Task: estimate the r2SCAN result for tetragonal AuCa2NRh [P4/mmm].
Answer: volume per atom 18.9 Å³/atom

Q: What does r2SCAN give for hexagonal Hf3N2Sn [P63/mmc]?
A: The Im ε_inter at ħω = 0.5 eV is 45, the Im ε_inter at ħω = 0.75 eV is 43, the Im ε_inter at ħω = 1 eV is 40, the Im ε_inter at ħω = 1.25 eV is 32, the Im ε_inter at ħω = 1.5 eV is 37 and the Im ε_inter at ħω = 2 eV is 27.

Task: estimate the r2SCAN result for monoclinic BeF6InRb [P21/m].
Answer: average QTAIM charge of Rb 0.92 e, average QTAIM charge of Be 1.78 e, average QTAIM charge of In 2.26 e and average QTAIM charge of F -0.83 e

Q: What does r2SCAN+U+rVV10 give for tetragonal Cl4CrIn2 [I4/mmm]?
A: The Im ε_inter at ħω = 3 eV is 1.0 and the Im ε_inter at ħω = 5 eV is 5.3.

Task: estimate the r2SCAN result for orthorhombic GaLa2Si3 [Pmm2].
Answer: Im ε_inter at ħω = 0.5 eV 61, Im ε_inter at ħω = 0.75 eV 41, Im ε_inter at ħω = 1 eV 36, Im ε_inter at ħω = 1.25 eV 35, Im ε_inter at ħω = 1.5 eV 25 and Im ε_inter at ħω = 2 eV 13

Task: estimate the r2SCAN+rVV10 shifted to the HSE06 gap result for monoclinic C19H16BrOP [P21].
Answer: n (λ = 589 nm, E at 39° to c) 1.80, index of refraction at 589 nm along a principal axis tilted 35° from a 1.89 and refractive index for 589 nm light polarised parallel to the b-axis 1.92

Task: estimate the r2SCAN result for Li2CdGeS4 [Pmn21].
Answer: K/μ 2.35, compressional wave velocity 4.56 km/s, S-wave velocity VS 2.38 km/s, average sound speed v_avg 2.66 km/s, Debye temperature (ΘD) 286 K and minimum lattice thermal conductivity κ_min 0.67 W/(m·K)

Q: What does r2SCAN+rVV10 give for AgAlGeSe4 [I-4]?
A: The average electron effective mass is 0.77 m₀.

Q: What does r2SCAN+U give for C-type CrP3O9 [Cc]?
A: The Weiss temperature is 3.6 K.

Task: estimate the r2SCAN result for hexagonal Hf5SSn3 [P63/mcm].
Answer: average QTAIM charge of Hf 1.23 e, average QTAIM charge of Sn -1.55 e and average QTAIM charge of S -1.50 e

Task: estimate the r2SCAN result for tetragonal Au2NbZn3 [P4/mmm].
Answer: E_form -0.17 eV atom⁻¹

Q: What does r2SCAN give for TiNbGa6 [P4/mmm]?
A: The rigidity modulus is 94.7 GPa, the Young modulus is 227 GPa, the Poisson's ratio is 0.20, the density ρ is 7.46 g cm⁻³, the inverse volume compressibility is 125 GPa and the universal anisotropy index A^U is 0.19.

Task: estimate the r2SCAN result for trigonal Ga2InLaPd2 [P-3m1].
Answer: magnitude of the Pd quadrupole coupling constant 9.77 MHz, Pd NQR frequency ν_NQR (highest line) 2.93 MHz, principal component of the electric field gradient at the indium site 4.68 ×10²¹ V/m², asymmetry parameter of the electric field gradient at In 0.00, magnitude of the In quadrupole coupling constant 87.3 MHz and In NQR frequency ν_NQR (highest line) 14.5 MHz

Q: What does r2SCAN+rVV10 give for tetragonal Ba2Bi3Pd4Sr [P-4m2]?
A: The average QTAIM charge of Ba is 1.26 e, the average QTAIM charge of Sr is 1.28 e, the average QTAIM charge of Pd is -0.74 e and the average QTAIM charge of Bi is -0.29 e.

Task: estimate the r2SCAN+U shifted to the HSE06 gap result for K2Mn3F8 [C2/m].
Answer: static refractive index n(0) 1.42, ε_inf 2.00, real part of the complex refractive index at 589 nm 1.42, long-wavelength refractive-index anisotropy 0.014, birefringence (λ = 589 nm) 0.015 and reciprocal dispersive power 76

Q: What does r2SCAN give for hexagonal Hg2Na [P6/mmm]?
A: The average QTAIM charge of Na is 0.81 e and the average QTAIM charge of Hg is -0.41 e.

Task: estimate the r2SCAN result for monoclinic Ba3O6Po [P21/c].
Answer: E_form -2.27 eV atom⁻¹

Task: estimate the r2SCAN result for tetragonal Ba2CaIn3Pt4 [P-4m2].
Answer: E_form -0.82 eV atom⁻¹

Task: estimate the r2SCAN result for monoclinic La2PdPtSn4 [Pm].
Answer: ρλ figure of merit along the worst transport axis 34.8 ×10⁻¹⁶ Ω m²

Q: What does r2SCAN give for monoclinic Rh2Y2Zn [C2/c]?
A: The lightness in the CIE L*a*b* color space is 77, the color coordinate a* is 1, the CIELAB yellow-blue coordinate b* is 0.00 and the CIE 1976 a,b chroma is 1.

Q: What does r2SCAN give for tetragonal MnZr8 [I4/mmm]?
A: The volume per atom is 22.5 Å³/atom.

Task: estimate the r2SCAN+rVV10 result for Tl2HgAuCl6 [C2/m].
Answer: E_form -0.87 eV atom⁻¹

Task: estimate the r2SCAN result for monoclinic NaS4SiY [P21/m].
Answer: volume per atom 22.6 Å³/atom

Q: What does r2SCAN+rVV10 give for cubic Br6InLiRb2 [Fm-3m]?
A: The Bader volume averaged over Rb sites is 29.8 Å^3, the Bader volume averaged over Li sites is 3.8 Å^3, the Bader volume averaged over In sites is 14.6 Å^3 and the Bader volume averaged over Br sites is 38.0 Å^3.